Calculated properties

Within CCSD(T)//ωB97X-D3(BJ), the silyl-transfer reaction ZrF4 + Si2H6 → Zr(SiH3)F3 + SiH3F in the gas phase (remark: not checked against measurements) is found to have a reaction enthalpy at 298 K of 96.2 kJ/mol.

Within PBE0-D3(BJ), the gas-phase reaction Cr(acac)3 + HF → CrF(acac)2 + Hacac (acac: acetylacetonato) (remark: not checked against measurements) is found to have a reaction enthalpy at 298 K of 77.4 kJ/mol and a reaction entropy at 298 K and 1 bar of 71 J/(mol K).

the gas-phase reaction GaH2(SiMe3) → GaH + SiHMe3 was studied in PBE0-D3(BJ) (remark: not checked against measurements), where its reaction enthalpy at 298 K equals 71.3 kJ/mol and its reaction entropy at 298 K and 1 bar equals 116 J/(mol K).

the gas-phase reaction CH2CHC(O)CHCHCCH → CHCCHCHCO + CH2CH was studied in RPBE//PBE0-D3(BJ) (remark: not checked against measurements), where its reaction enthalpy at 298 K equals 309.4 kJ/mol.

Within r²SCAN-D4//ωB97X-D3(BJ), gas-phase protolytic ligand exchange between WCl6 and (CH3)2NNH2 forming W(CH3N(CH3)NH)Cl5 and HCl (remark: the same calculation in ωB97M-V missed its lab check on transition metals' reaction enthalpies) is found to have a reaction enthalpy at 298 K of -46.8 kJ/mol.

the gas-phase reaction Sr(acac)2 + H2O → Sr(OH)(acac) + Hacac (acac: acetylacetonato) was studied in ωB97M-V//PBE0-D3(BJ) (remark: not checked against measurements), where its reaction enthalpy at 298 K equals 124.3 kJ/mol, its Gibbs energy of reaction at 298 K and 1 bar equals 109 kJ/mol, its Gibbs energy of reaction at 500 K and 1 bar equals 97 kJ/mol and its Gibbs energy of reaction at 700 K and 1 bar equals 84 kJ/mol.

the gas-phase reaction MoOF4 + Si(NH2)3 → MoOF3 + SiF(NH2)3 (second reactant: a molecular model of a K centre, which is a threefold Si with an unpaired electron; surface modeled: silicon nitride) was studied in PBE0-D3(BJ)//ωB97X-D3(BJ) (remark: not checked against measurements; the pair has a much lower bound form, so the molecule may stay on the site instead), where its reaction enthalpy at 298 K equals -241.0 kJ/mol.

the gas-phase reaction SeH(NiPr2) → SeH2 + iPrN=CMe2 was studied in ωB97M(2)//PBE0-D3(BJ) (remark: not checked against measurements), where its reaction enthalpy at 298 K equals -9.4 kJ/mol.

Within PBE0-D3(BJ)//ωB97X-D3(BJ), the gas-phase reaction Ru(chd)(CO)2 + cyclo[NHSiH2NHSiH2] → RuH(cyclo[NSiH2NHSiH2])(chd)(CO)2 (second reactant: a molecular model of a silazane ring of two Si; surface modeled: silicon nitride; chd: 1,3-cyclohexadiene) (remark: not checked against measurements; the pair has a much lower bound form, so the molecule may stay on the site instead; a structure keeps a stray imaginary mode; the path may end in a higher isomer of the product) is found to have a reaction enthalpy at 298 K of 22.9 kJ/mol.

Within PBE0-D3(BJ)//ωB97X-D3(BJ), the gas-phase silylation GeCl4 + SiH4 → GeCl3SiH3 + HCl (remark: not checked against measurements) is found to have a reaction enthalpy at 298 K of 26.8 kJ/mol.

Within PBE0-D3(BJ), the gas-phase reaction Ti(NEt2)4 + HF → TiF(NEt2)3 + HNEt2 (remark: not checked against measurements) is found to have a reaction enthalpy at 298 K of -122.4 kJ/mol and a reaction entropy at 298 K and 1 bar of 42 J/(mol K).

the gas-phase reaction WCl5 + SiF(OSiH3)3 → WCl4F + SiCl(OSiH3)3 (second reactant: a molecular model of a fluoride; surface modeled: silica) was studied in ωB97M-V//ωB97X-D3(BJ) (remark: not checked against measurements; strong spin-orbit coupling is left out), where its reaction enthalpy at 298 K equals 26.4 kJ/mol, its Gibbs energy of reaction at 100 °C and 1 bar equals 16.7 kJ/mol, its Gibbs energy of reaction at 200 °C and 1 bar equals 14.3 kJ/mol, its Gibbs energy of reaction at 300 °C and 1 bar equals 12.0 kJ/mol and its Gibbs energy of reaction at 400 °C and 1 bar equals 9.6 kJ/mol.

Within PW6B95-D3(BJ)//ωB97X-D3(BJ), the silyl-transfer reaction CuCl + Si2Cl6 → Cu(SiCl3) + SiCl4 in the gas phase (remark: not checked against measurements) is found to have a reaction enthalpy at 298 K of -41.4 kJ/mol.

the gas-phase reaction Si(nPr)(OMe)3 + H2O → Si(nPr)(OH)(OMe)2 + MeOH was studied in r²SCAN-D4//PBE0-D3(BJ) (remark: not checked against measurements), where its reaction enthalpy at 298 K equals 0.4 kJ/mol.

the gas-phase reaction SiH3OC(CF3)(CHC(CF3)(O)) → SiH3OC(CF3)(CHCO) + CF3 was studied in ωB97M-V//PBE0-D3(BJ) (remark: not checked against measurements), where its reaction enthalpy at 298 K equals 346.1 kJ/mol.

Within rev-vdW-DF2//PBE0-D3(BJ), the gas-phase reaction Al(CH2CHCH2)Cl2 → Al(CH2CHCH2)Cl + Cl (remark: not checked against measurements) is found to have a reaction enthalpy at 298 K of 456.2 kJ/mol.

the gas-phase reaction CH2F2 → CH2F + F was studied in rev-vdW-DF2//PBE0-D3(BJ) (remark: not checked against measurements), where its reaction enthalpy at 298 K equals 514.9 kJ/mol.

Within CCSD(T)//PBE0-D3(BJ), the gas-phase reaction Hf(MeCp)(NMe2)3 → Hf(MeCp)H(NMe2)2 + MeN=CH2 (remark: not checked against measurements) is found to have a reaction enthalpy at 298 K of 181.0 kJ/mol.

Within ωB97M-V//ωB97X-D3(BJ), the gas-phase reaction MoO2Br2 + SiH(OSiH3)3 → MoO2(Si(OSiH3)3)Br + HBr (second reactant: a molecular model of a hydride; surface modeled: silica) (remark: not checked against measurements; a species has a lower, rearranged form) is found to have a reaction enthalpy at 298 K of 117.0 kJ/mol, a Gibbs energy of reaction at 100 °C and 1 bar of 122.5 kJ/mol, a Gibbs energy of reaction at 200 °C and 1 bar of 124.7 kJ/mol, a Gibbs energy of reaction at 300 °C and 1 bar of 126.9 kJ/mol and a Gibbs energy of reaction at 400 °C and 1 bar of 129.1 kJ/mol.

Within ωB97M-V//PBE0-D3(BJ), the gas-phase reaction ZnH(NEt2) → ZnH(NHEt) + C2H4 (remark: not checked against measurements) is found to have a reaction enthalpy at 298 K of 81.0 kJ/mol, a Gibbs energy of reaction at 298 K and 1 bar of 30 kJ/mol, a Gibbs energy of reaction at 500 K and 1 bar of -5 kJ/mol and a Gibbs energy of reaction at 700 K and 1 bar of -40 kJ/mol.

Within ωB97M(2)//PBE0-D3(BJ), the gas-phase reaction Sn(iPr)4 → SnH(iPr)3 + propene (remark: not checked against measurements) is found to have a reaction enthalpy at 298 K of 94.1 kJ/mol.

the gas-phase reaction Al(CH3)2Cp → AlCp + C2H6 was studied in rev-vdW-DF2//PBE0-D3(BJ) (remark: not checked against measurements), where its reaction enthalpy at 298 K equals 37.5 kJ/mol.

Within r²SCAN-D4//ωB97X-D3(BJ), gas-phase HI activation by RhCl(PF3)2 through oxidative addition to yield RhHClI(PF3)2 (remark: the same calculation in ωB97M-V missed its lab check on transition metals' reaction enthalpies) is found to have a reaction enthalpy at 298 K of -112.6 kJ/mol.

the gas-phase reaction Li(Me-amd) + H2O → Li(OH) + HMe-amd (Me-amd: N,N'-dimethylacetamidinato) was studied in r²SCAN-D4//PBE0-D3(BJ) (remark: not checked against measurements), where its reaction enthalpy at 298 K equals 38.6 kJ/mol.

the gas-phase reaction MoO2Br2 → MoOBr2 + O was studied in optB88-vdW//PBE0-D3(BJ) (remark: not checked against measurements), where its reaction enthalpy at 298 K equals 661.6 kJ/mol.

Within PBE0-D3(BJ), the gas-phase reaction Hf(MeCp)(OiPr)3 → Hf(MeCp)(OH)(OiPr)2 + propene (remark: not checked against measurements) is found to have a reaction enthalpy at 298 K of 80.0 kJ/mol and a reaction entropy at 298 K and 1 bar of 194 J/(mol K).

Within PBE0-D3(BJ), the gas-phase reaction Si(CH3)3(OCH(CH2N(CH3)2)(CH3)) → CH3N(CH3)CH2CHCH2 + Si(CH3)3(OH) (remark: not checked against measurements) is found to have a reaction enthalpy at 298 K of 72.8 kJ/mol and a reaction entropy at 298 K and 1 bar of 199 J/(mol K).

gas-phase Si2H6 activation by Pt(PF3)3 through oxidative addition to yield Pt(SiH3)2(PF3)3 was studied in PBE0-D3(BJ)//ωB97X-D3(BJ) (remark: the same calculation in ωB97M-V missed its lab check on transition metals' reaction enthalpies; the path may end in a higher isomer of the product), where its reaction enthalpy at 298 K equals -96.1 kJ/mol.

Within rev-vdW-DF2//PBE0-D3(BJ), the gas-phase reaction CH3CH2C(O)CHCHCCH → CHCCHCHCO + C2H5 is found to have a reaction enthalpy at 298 K of 295.0 kJ/mol.

the gas-phase reaction Al(N(CH3)2)2Cp → Al(N(CH3)2)2 + Cp was studied in ωB97M(2)//PBE0-D3(BJ) (remark: not checked against measurements), where its reaction enthalpy at 298 K equals 325.7 kJ/mol.

the gas-phase reaction SbH2(iPr) → SbH + C3H8 was studied in PBE0-D3(BJ) (remark: not checked against measurements), where its reaction enthalpy at 298 K equals 66.0 kJ/mol and its reaction entropy at 298 K and 1 bar equals 131 J/(mol K).

Within RPBE//PBE0-D3(BJ), the gas-phase reaction Rh(hfac)(CO)2 → Rh(hfac)(CO) + CO (hfac: hexafluoroacetylacetonate) (remark: not checked against measurements) is found to have a reaction enthalpy at 298 K of 203.0 kJ/mol.